Formula  Space group  System  Functional  Remark  VBM depth below vacuum [eV]
PbCd2Se3  C2/c  (010) surface, 12.3 Å film  HSE06 hybrid DFT  -  5.13
monoclinic WMoSTe$_{3}$  P2$_{1}$/m, monoclinic  nanosheet, 2 layers thick  r2SCAN+rVV10  -  4.52
rhombohedral Al$_{2}$PSb(11$\bar{2}$0) slab  R3m, rhombohedral  6.2 Å thick film  DFT-LDA  -  5.28
rhombohedral NiGaO$_{3}$ (nickel gallium oxide)  R$\bar{3}$, rhombohedral  (0 0 1)-oriented surface, 8.8 Å thick film  r2SCAN meta-GGA  -  5.73
NbGaF6  -  (001) film, about 13 Å thick (on the ordered crystal's own axes), with Br for the outermost F  MS1  -  7.32
Lu2ZrO5  Cmcm  (110) surface, 7.6 Å film  rev-vdW-DF2  -  5.78
diamond (carbon)  -  (1 1 1)-oriented surface, 4.1 Å film with H-terminated surfaces  HSE06 hybrid DFT  -  4.67
monoclinic ScBi$_{3}$S$_{6}$ (scandium bismuth sulfide)  P2$_{1}$/m, monoclinic  (0 0 1)-oriented surface, 11.0 Å thick film  r2SCAN meta-GGA  -  4.81
rhombohedral Rb$_{2}$MnHgCl$_{6}$ (rubidium manganese mercury chloride)  R$\bar{3}$, rhombohedral  (11$\bar{2}$0)-oriented surface, 10.9 Å thick film  HSE06 hybrid DFT  not the ground state  7.18
CuIn2AsSe2  I-4m2  (100) surface, 8.4 Å film  r2SCAN meta-GGA  -  4.76
V$_{2}$CdBr$_{6}$ (vanadium cadmium bromide)  -  hafnium-on-vanadium substitution in a sheet, site fraction 1/10  DFT (PBEsol)  -  4.19
monoclinic FrCdI$_{3}$ (francium cadmium iodide)  C2/m, monoclinic  (0 0 1)-oriented surface, 6.1 Å thick film  mBEEF  -  6.63
orthorhombic NaCN$_{4}$H$_{3}$O  Pmma, orthorhombic  nanosheet, 2 layers thick  HSE06+D3  -  7.47
orthorhombic InGaNAs(1 1 0) slab  Pmc2$_{1}$, orthorhombic  9.9 Å thick film  DFT-LDA  -  5.28
ZrS2I2  P-1  sheet, 1 layer  r2SCAN+D3(BJ)-ATM  -  6.34
tetragonal intermetallic LiBaBi(1 0 0) slab  P4/nmm, tetragonal  10.0 Å thick film  WC  -  2.56
Fr$_{2}$SnI$_{4}$ (francium tin iodide)  -  (100)-cut slab, film thickness ~9 Å, plane indexed on the ordered lattice, Cl replacing the outermost I atoms  DFT (PBEsol)  -  4.50
monoclinic Mg$_{2}$Cr$_{2}$O$_{7}$ (magnesium chromium oxide)  C2/m, monoclinic  (1 1 0)-oriented surface, 4.9 Å thick film  HSE06 hybrid DFT  doubtful: the run may have ended in a false, metastable or unconverged electronic or spin state  6.12
sodium metathioantimonite (NaSbS$_{2}$)  -  (001)-cut slab, about 11 Å thick, with lithium in place of the outermost sodium  DFT (PBEsol)  -  5.00
RhAsS  P213  (110) surface, 4.1 Å film  HSE06 hybrid DFT  -  5.54
SrPS4  P-1  (010) surface, 12.7 Å film  DFT (PBEsol)  -  6.41
monoclinic RbNaCdO$_{2}$ (rubidium sodium cadmium oxide)  C2/c, monoclinic  (0 0 1)-oriented surface, 7.2 Å thick film  HSE06 hybrid DFT  -  4.37
dirhodium trioxide(II)  -  (1 0 0)-oriented surface, 7.2 Å thick film  r2SCAN meta-GGA  -  4.82
monoclinic Cs$_{2}$BaSn$_{2}$S$_{4}$ (cesium barium tin sulfide)  C2/m, monoclinic  (0 1 0)-oriented surface, 6.2 Å thick film  DFT-LDA  -  4.41